Simulation summary

Crystal	Case	Theory	Remark	Result
the reaction CCF3* → CCF2* + F* on Rh(100)	-	r2SCAN+rVV10//rev-vdW-DF2	not checked against measurements	energy of reaction with all species adsorbed separately -0.01 eV
anatase TiO2(001) with a terminal hydroxyl coverage of 4.7 OH/nm²	reaction O-H* + O-TiI3* → (O)2TiI2* + HI (later ligand exchange; following O-H* + TiI4 → O-TiI3* + HI; the grafted Ti is bonded to one O and one OH of the surface), in-plane supercell area 1.28 nm²	rev-vdW-DF2//r2SCAN+rVV10	not checked against measurements	energy of reaction to the separated products 0.30 eV; reaction energy to the adsorbed products, before desorption 0.05 eV; desorption energy of the volatile product 0.25 eV